Computed values

IrO2 (P42/mnm), solute Zr atoms, chemical-potential range limited by precipitation of the pure elements or by vacancies forming spontaneously, without other compounds as competing phases / r2SCAN meta-GGA (remark: this method missed its lab check; this route is in doubt) / equilibrium activation energy Q for diffusion via Ir vacancies in the Ir-rich limit, measured from its lowest-energy site 8.61 eV / equilibrium activation energy Q for diffusion via Ir vacancies in the O-rich limit, measured from its lowest-energy site 5.75 eV
IrSi (Pnma), solute Zr atoms, chemical-potential range limited by precipitation of the pure elements or by vacancies forming spontaneously, without other compounds as competing phases / RPBE on r²SCAN geometries (remark: the same calculation in r2SCAN missed its lab check; may not be converged with the cell's size; this route is in doubt) / equilibrium activation energy Q for diffusion via Ir vacancies in the Ir-rich limit, measured from its lowest-energy site 4.56 eV / equilibrium activation energy Q for diffusion via Ir vacancies in the Si-rich limit, measured from its lowest-energy site 2.27 eV